Simulation summary

According to SOGGA, Cr$_3$Sn (#223) has a formation energy of 0.18 eV per atom.